Calculated properties

| Crystal | Case | Method | Remark | Segregation energy relative to the middle of the film (negative if favorable) [eV per N] |
|---|---|---|---|---|
| unsupported 6-cation-layer ZrO2 (-111) slab cleaved from the monoclinic P21/c phase | bare, doped with 2 N for O and 1 O vacancy per 44 Å² cell, dopants in the second cation layer | r2SCAN+rVV10 | this method missed its lab check; includes a move of the O vacancy to the surface | -0.496 |